We ran DD-r2SCAN on a boron–vacancy defect pair (B(Ge)–Vac(Si)) in zincblende SiGe (ordered compound, not a random alloy, M_tot(q = -1) = 2 μB, M_tot(q = -2) = 1 μB) (remark: the spin is unsure; the pair isn't bound at some charges; such values missed their lab check) and found that its ΔE_rel at q = -1, initial geometry q = -2 is 0.16 eV, its electron–phonon coupling strength (Huang–Rhys factor) in charge state -1, from the geometry of charge state -2 is 11, its effective phonon frequency ħΩ for charge state -1 in the -1/-2 configuration coordinate diagram is 14 meV, its ΔE_rel at q = -2, initial geometry q = -1 is 0.09 eV, its electron–phonon coupling strength (Huang–Rhys factor) in charge state -2, from the geometry of charge state -1 is 6.8 and its effective phonon frequency ħΩ for charge state -2 in the -1/-2 configuration coordinate diagram is 14 meV.
When the gas-phase dissociative electron attachment e⁻ + Mo(OMe)4 → Mo(OMe)3⁻ + OCH3 is calculated with PBE0-D3(BJ)//ωB97X-D3(BJ) (remark: not checked against measurements; a ground state's spin is unsure), the thermochemical threshold at 0 K is 2.64 eV.
When an O atom (in C3H7O; bonded to C, and to Si of the surface; accepting an H bond from O) of reacted iPrOH (split into C3H7O (on Si) and H (on O)) on SiO2 (amorphous, dried, strained and exposed Si, free OH: 1.4/nm²) (surface coverage 0.69 nm⁻²) is calculated with r2SCAN ΔSCF on r2SCAN+rVV10 geometries (remark: its lab check passed, but had no case like this; one small patch, and a learned potential made the glass; the surface is metastable, as it has a lower form; other products may be lower), the O 1s XPS peak position on a binding-energy scale zeroed at the adsorbate-free surface's vacuum level and calibrated with one measured line is 538.21 eV, the O 1s binding energy shift relative to the substrate peak is 0.04 eV, the O 1s CLS in the initial-state approximation, relative to the substrate peak is 0.21 eV and the final-state contribution to the O 1s core-level shift relative to the substrate peak is -0.17 eV.
We ran r2SCAN+rVV10 on a 180° domain wall of (100) orientation in HfO2 in its polar orthorhombic Pca2_1 structure (biaxially strained by -1% across the polar direction, tetragonal pattern kept, polar layers in register) (remark: not checked against measurements) and found that its domain wall energy per unit area is 300.6 mJ/m², its DW motion barrier for a uniform one-step displacement of the whole wall, O confined to its cation tetrahedron is 99.7 mJ/m², its polarization step across the wall, oxygen staying in its cation tetrahedron is 114.3 μC/cm² and its interfacial expansion normal to the DW is 1 pm.
When the gas-phase reaction Al(CH2CHCH2)(C2H5)2 → Al(CH2CHCH2) + CH3CH2CH2CH3 is calculated with RPBE//PBE0-D3(BJ) (remark: not checked against measurements), the reaction enthalpy at 298 K is 65.7 kJ mol⁻¹.
We ran scalar-relativistic LDA on an isolated pair of neutral Li and I atoms (lowest electronic state found, spin-unrestricted) (remark: unlike r2SCAN's) and found that its net number of unpaired electrons at 0.1 Å is 0.00.
We ran r2SCAN on an O atom (bonded to 1 In and 2 Ga; 2.41 Å from the defect) at an O vacancy (charge 0; the missing O was bonded to 2 In, 1 Ga and 1 Zn; nearest metals Ga at 1.6 Å, Zn at 1.7 Å, In at 2.5 Å, In at 3.2 Å and Ga at 3.8 Å) in a-InGaZnO4 at a low density of 5.24 g/cm³ (remark: such values missed their lab check; a learned potential made the glass) and found that its ¹⁷O QCC (C_Q) is 3.81 MHz and its quadrupole asymmetry parameter η is 0.57.
When the reaction Ta(NMe2)5 → C10H29N5Ta* + H* (by C-H scission; Ta(NMe2)5 = pentakis(dimethylamido)tantalum) at a full inhibitor layer of butanethiol (bound by BuSH → C4H9S* + ½ H2; 5.7 per nm²), less one molecule per cell, on bare ruthenium(0001) (lateral cell area 1.57 nm², under 10 Pa of gas) is calculated with transition-state theory on rev-vdW-DF2//r2SCAN+rVV10 (remark: not checked against measurements; from a constrained structure, not a true saddle; with estimated vibrations), the Arrhenius activation energy Ea with the adsorbed state as initial state, T = 250 °C is 4.50 eV, the log10(k/s⁻¹) from the adsorbed state at 250 °C is -33.8 and the log10 of the probability of reaction per gas-surface collision at 250 °C is -48.6.
We ran ωB97M-V//ωB97X-D3(BJ) on gaseous Al(acac)2 (name: bis(acetylacetonato)aluminium) (remark: a ground state's spin is unsure; spin-contaminated) and found that its E(anion//anion) − E(anion//neutral) is -0.34 eV.
When nonpolar layered hexagonal GaN in which the layers are held flat and scandium substitutes for 25% of all cations while occupying only alternate basal layers (Ga36Sc12N48 cell at its equilibrium lattice parameters) is calculated with r2SCAN+rVV10, the effective coordination number of Ga is 4.1, the mean bond distance of Ga to its bonded neighbours is 2.008 angstrom, the effective coordination number of Sc is 4.5, the mean bond distance of Sc to its bonded neighbours is 2.091 angstrom, the effective coordination number of N is 4.2 and the mean bond distance of N to its bonded neighbours is 2.027 angstrom.
When a surface O atom (bonded to H and 3 Mg, and to Hf of the adsorbate; donating an H bond to Cl; 0.2 Å above the adsorbate-free surface's top heavy atom; one of 3 alike) beside intact adsorbed HfCl4 on hydroxylated MgO(111), with 13.1 bridging OH per nm² (coverage 1.09 per nm²) is calculated with r2SCAN on r2SCAN+rVV10 geometries, the Bader charge on O in the ground state is -1.43 e, the q_Bader(O) with the core hole (hole charge included) is -1.11 e and the spread of the O 1s initial-state shifts across like atoms (highest minus lowest) is 0.08 eV.
When the gas-phase DI channel e⁻ + PS2 → 2e⁻ + PS⁺ + S is calculated with CCSD(T)//ωB97X-D3(BJ) (remark: not checked against measurements), the thermochemical threshold at 0 K is 10.96 eV.